First-principles data

trigonal KCoCdH6 (#149); DFT (r2SCAN); conduction-band effective mass: 1.30 m₀